First-principles data

NbCo<sub>2</sub>NiSi<sub>5</sub> [P3m1]
functional: DFT (PBEsol)
electronic DOS in a window of about ±0.2 eV centered on the Fermi energy: 0.240 states/eV per atom

CuGaTi2O6 [R3], -1.2% biaxial strain in the (10-10) plane
functional: DFT (PBEsol)
computed direct band gap: 1.030 eV

MnRu<sub>5</sub>Ga<sub>4</sub> [P4/mmm]
functional: DFT (PBEsol)
wavenumber of the lowest-lying optical phonon at the Brillouin zone centre (negative if imaginary): 74.96 1/cm

Hg<sub>4</sub>SSe<sub>2</sub>Te [Pmm2], at 2 GPa
functional: r2SCAN meta-GGA
cell parameter a: 4.345 Å
unit-cell parameter b: 8.689 Å
c: 6.136 Å
crystal density: 8.028 g cm⁻³
average nearest-neighbor distance ⟨d<sub>NN</sub>⟩: 2.614 Å
average Hg-site bond length (4 nearest neighbors): 2.664 Å

TaRuCoPt [Pmmm]
functional: BEEF-vdW
formation enthalpy: -0.40 eV/atom

Ba<sub>2</sub>Ni<sub>4</sub>Zn<sub>3</sub>Ga [P-4m2]
functional: mBEEF
electronic DOS in a window of about ±0.2 eV centered on the Fermi energy: 0.544 states/eV per atom

corundum-type Mg4Ta2O9 [P-3c1], at 12 GPa
functional: HSE06+BSE
lowest direct exciton binding energy: 0.982 eV
lowest bright exciton energy: 5.187 eV
refractive index n at 589 nm with electron-hole interaction: 2.002

ScZrP2 [R-3m]
functional: r2SCAN meta-GGA
Debye temperature Θ<sub>D</sub> from the average sound velocity: 522.5 K

Mn<sub>4</sub>PtNi<sub>5</sub> [C2/m]
functional: DFT (PBEsol)
crystal density: 9.852 g cm⁻³
average nearest-neighbor distance ⟨d<sub>NN</sub>⟩: 2.452 Å
cell parameter a: 13.12 Å
unit-cell parameter b: 3.753 Å
c: 5.068 Å
angle β between the conventional lattice vectors a and c: 106.9 degrees

SrAuIn [Pnma]
functional: AM05
electronic DOS in a window of about ±0.4 eV centered on the Fermi energy: 0.505 states/eV per atom

BaSrHgSi [F-43m]
functional: DFT (PBEsol)
remark: without LO-TO splitting
ω<sub>max</sub>(Γ): 150 1/cm

Co3Pt2PdNi6 [Pmm2]
functional: EAM (force field)
isotropic shear modulus μ (Hill approximation): 62.91 GPa
VRH Young's modulus: 170.1 GPa
Poisson's ratio (Voigt–Reuss–Hill average): 0.352
longitudinal sound velocity v<sub>l</sub> (polycrystalline): 4.772 km/s
transverse acoustic velocity v<sub>T</sub> in polycrystalline form: 2.282 km/s
Debye temperature Θ<sub>D</sub> from the average sound velocity: 336.1 K

HfTaSi2C4 [P3m1]
functional: LAK
electronic DOS in a window of about ±0.2 eV centered on the Fermi energy: 0.350 states/eV per atom

CrPt5 [Cmmm]
functional: DFT-LDA
net spin moment: 0.41 μB/atom

InAlSb<sub>2</sub> [R3m], biaxial ε<sub>∥</sub> = -2%, (0001) plane
functional: rev-vdW-DF2
computed direct band gap: 0.189 eV

NbRh<sub>2</sub>Zn [I4/mmm]
functional: r2SCAN meta-GGA
atomic volume: 14.6 Å^3/atom

Sr2HfIrO6 [C2/m]
functional: r²SCAN+D3(BJ)
net spin moment: 0.10 μB/atom

K<sub>2</sub>CaH<sub>4</sub> [I4/mmm]
functional: HSE06 hybrid DFT
formation enthalpy: -0.36 eV/atom

PdAgSb4 [P4/mmm]
functional: SevenNet-l3i5 (machine-learned potential)
atomic volume: 25.6 Å^3/atom

In<sub>9</sub>GaPb<sub>2</sub> [P4/mmm], biaxial ε<sub>∥</sub> = +1.5%, (010) plane
functional: BEEF-vdW
atomic volume: 29.6 Å^3/atom

C<sub>6</sub>H<sub>16</sub>ClN [P31c], at 1.5 GPa
functional: rVV10
computed energy gap: 5.83 eV

N-niobium pentoxide, biaxial ε<sub>∥</sub> = -1.5%, (100) plane
functional: PET-OMAD-S (machine-learned potential)
energy relative to the unstrained structure: 4.727 meV/atom
average in-plane stress (σ<sub>xx</sub> + σ<sub>yy</sub>)/2 (tensile > 0): -3.578 GPa

chalcopyrite copper aluminum ditelluride, biaxial ε<sub>∥</sub> = +3%, (001) plane
functional: DFT (PBEsol)
harmonic average of the effective mass of holes over crystal directions: 0.223 m0
energy relative to the unstrained structure: 9.732 meV/atom
average in-plane stress (σ<sub>xx</sub> + σ<sub>yy</sub>)/2 (tensile > 0): 1.903 GPa

Zr<sub>2</sub>Nb<sub>3</sub>CrN<sub>6</sub> [P3m1], NM calculation
functional: DFT (PBEsol)
cell parameter a: 3.130 Å
c: 14.97 Å
crystal density: 7.811 g cm⁻³
average nearest-neighbor distance ⟨d<sub>NN</sub>⟩: 2.153 Å

cesium uranyl chloride [C2/m], biaxial ε<sub>∥</sub> = +3%, (010) plane
functional: HSE06 hybrid DFT
computed direct band gap: 4.266 eV

trigonal iron thiogallate, NM calculation
functional: SOGGA11
remark: doubtful: it includes the strain energy of another functional's geometry
E − E<sub>FM</sub> (reference started ferromagnetic): -363.0 meV per Fe atom

BaAl<sub>2</sub>TiO<sub>6</sub> [R32]
functional: rigid-ion Morse (force field)
remark: without LO-TO splitting
ω<sub>max</sub>(Γ): 847 1/cm

HgSnBi<sub>2</sub> [Pmmn]
functional: HSE06 hybrid DFT
electronic DOS in a window of about ±0.2 eV centered on the Fermi energy: 0.406 states/eV per atom

Mg<sub>2</sub>NiAl [P6<sub>3</sub>/mmc], -0.75% [1-100] uniaxial strain
functional: r2SCAN meta-GGA
average strain perpendicular to the loading direction: 0.243 %

WPt2Cd [P4/mmm]
functional: PET-OMat-S (machine-learned potential)
isotropic shear modulus μ (Hill approximation): 62.71 GPa
VRH Young's modulus: 168.2 GPa
elastic tensor component C<sub>11</sub>: 307.2 GPa
elastic tensor component C<sub>12</sub>: 96.44 GPa
elastic tensor component C<sub>13</sub>: 136.8 GPa
elastic tensor component C<sub>33</sub>: 232.9 GPa

SnGe<sub>11</sub> [C222], biaxial ε<sub>∥</sub> = -0.5%, (010) plane
functional: rVV10
computed energy gap: 0.00 eV

hexagonal strontium nickelate [P6<sub>3</sub>/mmc], at 6 GPa
functional: r²SCAN+rVV10
atomic volume: 11.1 Å^3/atom